a single Ni adatom at a B step (with a triangular microfacet) of Mg(0001) by GGA-PBEsol (remark: the same calculation in r2SCAN+rVV10 missed its lab check on barriers; the adatom is metastable, as it's lower once it enters or rearranges the surface) → hopping activation energy on the upper side of the step, on the terrace 0.127 eV, edge-diffusion activation barrier at the lower step edge (hop mechanism) 0.316 eV, activation energy for hopping down over the step edge, starting at the upper edge 0.602 eV, ES barrier for descent by hopping, E_saddle(step) − E_saddle(terrace) 0.475 eV